Within optPBE-vdW, tetragonal ordered Mg0.5Cd0.5Zn2Rh4Sn in I4/mmm (on the lattice of MgCdRh8Zn4Ge2) is found to have a near-Fermi-level density of states (DOS, window half-width ≈ 0.4 eV) of 0.358 states/eV per atom.
tetragonal Nb5Si3 in I4/mcm (at 12 GPa) was studied in HSE06, where its near-Fermi-level density of states (DOS, window half-width ≈ 0.4 eV) equals 0.311 states/eV per atom.
triclinic Ti4NbW3Cu4 in P-1 (at 2.5 GPa) was studied in HSE06, where its near-Fermi-level density of states (DOS, window half-width ≈ 0.4 eV) equals 0.499 states/eV per atom.
monoclinic Ni5AgCu4Al2 in Cm was studied in r2SCAN, where its near-Fermi-level density of states (DOS, window half-width ≈ 0.4 eV) equals 0.489 states/eV per atom.
Within LAK, Ni3AgIn4 in P4/mmm (P4/mmm order with 33% unlike pairs) is found to have a near-Fermi-level density of states (DOS, window half-width ≈ 0.4 eV) of 0.404 states/eV per atom.
triclinic SrMoW5S8 in P1 (at 15 GPa) was studied in LDA, where its near-Fermi-level density of states (DOS, window half-width ≈ 0.4 eV) equals 0.435 states/eV per atom.
hexagonal NbRu2 in P6_3/mmc was studied in BEEF-vdW, where its near-Fermi-level density of states (DOS, window half-width ≈ 0.4 eV) equals 1.065 states/eV per atom.
orthorhombic Hf6Co4Cu5Au in Amm2 was studied in optB88-vdW, where its near-Fermi-level density of states (DOS, window half-width ≈ 0.4 eV) equals 0.718 states/eV per atom.
Within LAK, Nb4GaS8 in F-43m (at 4 GPa) is found to have a near-Fermi-level density of states (DOS, window half-width ≈ 0.4 eV) of 0.479 states/eV per atom.
rhombohedral MnPd2Al4 in R-3m (spins alternating (10-10) planes) was studied in HSE06, where its near-Fermi-level density of states (DOS, window half-width ≈ 0.4 eV) equals 0.273 states/eV per atom and its highest spin moment of any atom equals 3.806 Bohr magnetons.
Ga7AlTe8 in P3m1 (on the lattice of Ga7AlSe8) was studied in rVV10, where its near-Fermi-level density of states (DOS, window half-width ≈ 0.4 eV) equals 0.061 states/eV per atom, its Hill-averaged shear modulus GH equals 29.84 GPa, its VRH Young's modulus equals 78.73 GPa, its elastic constant C11 equals 121.2 GPa, its elastic constant C12 equals 55.95 GPa and its elastic constant C13 equals 45.51 GPa.
Within r2SCAN, triclinic HfNb3In2 in P1 (-3% biaxial strain in the (001) plane) is found to have a near-Fermi-level density of states (DOS, window half-width ≈ 0.4 eV) of 0.692 states/eV per atom, an energy difference ΔE with respect to the unstrained lattice of 26.01 meV atom⁻¹ and a half-trace of the in-plane stress tensor (compression negative) of -7.461 GPa.